First-principles data

- amorphous 5:1:6 indium-gallium-zinc oxide, O atom (bonded to 3 In and 1 Zn; 3.18 Å from the defect) at an O vacancy holding one H (charge +1; as H on metal; the missing O was bonded to 3 In; nearest metals In at 2.1 Å, In at 2.3 Å, In at 2.5 Å, Zn at 3.4 Å and In at 3.5 Å): DFT-r2SCAN (remark: not checked against measurements; a learned potential made the glass; without the cell's charged background, about 0.2 eV higher per unit of positive charge; with the core hole its sign may differ) ΔEB(O 1s, initial state) with respect to the pristine-film O average -0.25 eV, O 1s binding energy shift in the initial-state approximation, relative to the same atom without the defect 0.07 eV
- V_O–2H complex near the a-Al2O3/monolayer WSe2 interface, d_int = 1.7 Å (in a-Al2O3, from interface #1): HSE06+D3(BJ) (remark: one site in one model; shallow levels aren't counted; includes a wider rearrangement of the stack) most stable charge state for EF at the valence band maximum of monolayer WSe2 2 e, most stable charge state for EF at the CBM of single-layer WSe2 0.00 e
- ferroelectric o-phase (Pca21) ZrO2 (001) layer between two grounded Ti-terminated TiN (111) contacts, 8 cation planes thick, rock-salt TiN strained to fit the film, abrupt single-domain model, polarization counted from cubic fluorite, with 1/2 O removed and 1/2 F added for each outermost cation at its top interface, at the bottom electrode: PBEsol on r²SCAN+rVV10 geometries (remark: the same calculation in r2SCAN+rVV10 missed its lab check; a band edge is near the Fermi level in r2SCAN+rVV10, so carriers may spill into the film; electrons in the film probably pin an interface's barrier; includes any change in the interface's bonding) ferroelectric modulation of the electron barrier height (polarisation away from minus towards the electrode) 0.48 eV
- non-crystalline In-Zn oxide of metal composition In:Zn = 5:1, O atom (bonded to 3 In and 1 Zn; 3.84 Å from the defect) at interstitial H (charge -1; as a hydroxyl; nearest metals Zn at 2.2 Å, In at 2.3 Å, In at 2.6 Å, In at 2.8 Å and In at 3.4 Å): LAK on r²SCAN geometries (remark: such values missed their lab check; a learned potential made the glass; it may ionize in a larger cell; metals trap two of the electrons, and in HSE06 such forms are almost never as stable as charge +1) ¹⁷O quadrupole coupling C_Q (eQV_zz/h) -2.60 MHz
- non-crystalline In-Ga oxide of metal composition In:Ga = 1:5, O atom (bonded to 1 In and 2 Ga; 3.96 Å from the defect) at an O vacancy holding one H (charge -1; as H on metal; the missing O was bonded to 3 Ga; nearest metals Ga at 1.8 Å, Ga at 1.8 Å, Ga at 2.6 Å, Ga at 3.4 Å and Ga at 3.5 Å): HSE06 on r²SCAN geometries (remark: such values missed their lab check; a learned potential made the glass; metals trap two of the electrons, and in HSE06 such forms are almost never as stable as charge +1; includes a lasting rearrangement of the glass) ¹⁷O quadrupole coupling C_Q (eQV_zz/h) 5.53 MHz
- tungsten diselenide (WSe2), W PKA, 2H stacking, 6 Se nearest neighbours, 0 K, 150-atom cell with r2SCAN+rVV10 lattice parameters, initial velocity roughly 3° from [-1010], at 38° to a bond, line of flight passing 1.6 Å from the W atom 2.9 Å ahead, individual trajectory for a 42.8 eV recoil: DFT-r2SCAN (remark: not checked against measurements) trajectory's peak potential energy above that of the defect-free crystal 31.83 eV
- SiO2(101) (α-cristobalite, 4.9 single silanols/nm²), reaction O-WF5* + H2S → O-WF4(SH)* + HF (co-reactant's ligand exchange; following O-H* + WF6 → O-WF5* + HF; the grafted W is bonded to one O of the surface), 1.63 nm² supercell: transition-state theory on RPBE//r²SCAN+rVV10 (remark: r2SCAN+rVV10 missed its lab check on barriers; a higher saddle may lie on the way) log_10 r for barrier crossing from the gas phase (r in s⁻¹ per unoccupied site, p = 1 Torr, T = 100 °C) -19.2, log_10 r for barrier crossing from the gas phase (r in s⁻¹ per unoccupied site, p = 1 Torr, T = 200 °C) -15.2, log_10 r for barrier crossing from the gas phase (r in s⁻¹ per unoccupied site, p = 1 Torr, T = 300 °C) -12.6, log_10 r for barrier crossing from the gas phase (r in s⁻¹ per unoccupied site, p = 1 Torr, T = 400 °C) -10.8
- GaF3(01-12) with one added GaF3 unit, reaction Ga(NMe2)2* + F* → GaF(NMe2)2(g) at the added Ga atom (originally bonded to 6 F), 2.01 nm² cell: rev-vdW-DF2//r²SCAN+rVV10 (remark: not checked against measurements; a state may be metastable) energy cost of releasing the etch product from the surface into the gas phase 3.64 eV
- oxygen interstitial close to the amorphous Hf0.5Zr0.5O2/amorphous SiO2 interface, distance to interface 2 = 5.8 Å, in a-Hf0.5Zr0.5O2, CN(O) = 2 at q = +2, CN(Hf) = 1 and CN(Zr) = 2 at q = -2: HISS (remark: one site in one model; the defect moves or rebonds away from this site; not converged with the cell's size; its depth differs with its charge; the same calculation in HSE06 missed its lab check) effective U for charge state -1 -1.43 eV
- interstitial Fe in amorphous InGaZnO4, defect charge +3, EF at mid-gap, mean over cells (lowest-energy site in each): DFT-r2SCAN (remark: not checked against measurements; a learned potential made the glass) solution energy referenced to bulk Fe -2.58 eV, solution energy relative to an isolated Fe atom -7.21 eV
- atomic Cu adsorbed on Al-terminated θ-CuAl2(001) precovered with 5.5 Cu per nm², surface cell area 1.46 nm²: rev-vdW-DF2 (remark: the surface itself rearranges; an adsorbed state may be short-lived; the layer has a lower arrangement that the search missed) Bader charge on the adsorbate (net) -1.13 e, adsorption-induced work function change -0.03 eV, wavenumber of the stiffest harmonic adsorbate mode 182 cm^-1
- hydroxylated (001) surface of monoclinic HfO2 with 7.6 bridging OH groups per nm², surface O atom (bonded to 2 Hf, and to Zr of the adsorbate; 0.5 Å below the adsorbate-free surface's top heavy atom; one of 2 alike) beside the adsorbed product of the step O-H* + ZrCp(NMe2)3 → O-Zr(C5H5)(NMe2)2* + HNMe2, coverage = 0.95/nm2: HSE06 ΔSCF on r²SCAN+rVV10 geometries (remark: its lab check passed, but had no case like this; the product may have lower forms) O 1s BE (vs. E_vac of the adsorbate-free surface, one-point calibration to experiment) 534.91 eV, O 1s binding energy shift relative to the substrate peak -0.40 eV